{"compound": "wurtzite aluminum nitride", "system": "molybdenum atom occupying an aluminum lattice site, charge +2, spin 1/2, about Cs symmetry, nucleus: Al with 4 N at 1.87 to 1.96 Å, 3.2 Å from the atom with the most spin, mean of 2 alike", "method": "HSE", "remark": "the isotropic part lacks core polarization", "principal ²⁷Al hyperfine coupling of smallest magnitude [MHz]": 12.2, "intermediate-magnitude principal value of the ²⁷Al hyperfine tensor [MHz]": 12.8, "principal ²⁷Al hyperfine coupling of largest magnitude [MHz]": 18.5}
{"compound": "sapphire (alumina)", "system": "calcium atom occupying an aluminum lattice site neighboring a carbon atom occupying an oxygen lattice site, charge 0, spin 1/2, about C1 symmetry, nucleus: Al with 5 O at 1.77 to 2.20 Å and 1 C at 1.94 Å, 1.94 Å from the atom with the most spin", "method": "HSE", "remark": "this charge is never the stable one; the isotropic part lacks core polarization", "principal ²⁷Al hyperfine coupling of smallest magnitude [MHz]": 87.3, "intermediate-magnitude principal value of the ²⁷Al hyperfine tensor [MHz]": 87.9, "principal ²⁷Al hyperfine coupling of largest magnitude [MHz]": 118}